{"formula": "HfO₂ (amorphous, 6.7 surface F per nm²)", "case": "reaction [C4H9S]* + MoO2Cl2 → Cl* + [C4H9S]MoO2Cl at a full inhibitor layer of butanethiol (bound by BuSH + F* → C4H9S* + HF; 4.2 per nm²), less one molecule per cell,, 1.19 nm² periodic slab, gas held at 10 Pa", "xc": "transition-state theory on r2SCAN+rVV10", "remark": "not checked against measurements; from a constrained structure, not a true saddle; one patch of a glass that a learned potential made; other bonds change too; the slab has a lower form; the true top may be higher; with estimated vibrations", "base-10 logarithm of the reverse rate coefficient in s⁻¹ at 400 °C": 9.1}